First-principles data

AlB5N3As3 [C2] was studied in PET-OMat-S+D3(BJ) (machine-learned potential), where its volume equals 16.3 Å³/atom. Within PET-OMAD-S (machine-learned potential), Ti2Pt2SiGe [P-4m2] (uniaxial [100] strain of -1.2%) is found to have an energy relative to the unstrained cell of 1.332 meV/atom and a uniaxial stress, positive in tension of -2.114 GPa. fluorite-type CoSi2 [Fm-3m] was studied in RPBE, where its density of states at the Fermi level equals 0.357 states/eV per atom and its mean Fermi velocity equals 7.321 10⁵ m/s. Within rSCAN, InGa5N3Sb3 [Cm] (remark: doubtful: it includes the strain energy of another functional's geometry) is found to have a formation energy of -0.08 eV/atom.